Computed values

With r2SCAN+rVV10, we obtain for the band of the O-H stretch of weakly hydrogen-bonded OH bonded to Si (2 modes per cell) at the reacting site after the step O-SiMe3* + ZrCl4 → O-ZrCl3* + SiMe3Cl (earlier: SiMe3(NMe2) binds at O-H and loses NMe2 as HNMe2) on α-cristobalite SiO2(101) with a single-silanol density of 4.9 nm⁻² (simulation cell of 1.6 nm²) (remark: the product may have lower forms) a mean length of the stretching bonds of 0.963 Å, a Cartesian force constant between the bond's two atoms (along the bond) of 49.2 eV/Å² and a hydrogen-bond length from H to Cl or O of 2.55 Å.